Simulation summary

## a-InGaZnO4 (low density, 4.75 g/cc), O atom (bonded to 1 In and 2 Ga; 3.60 Å from the defect) at an O vacancy (charge 0; the missing O was bonded to 1 In, 1 Ga and 1 Zn; nearest metals In at 1.6 Å, Ga at 1.7 Å, Zn at 1.8 Å, In at 3.7 Å and Zn at 4.0 Å)
r2SCAN results
remark: not checked against measurements; a learned potential made the glass; with the core hole its sign may differ
O 1s XPS binding energy shift (initial-state approximation) referenced to the mean of all O sites in the defect-free film: -0.04 eV
initial-state ΔBE(O 1s) vs. the same atom without the defect: -0.12 eV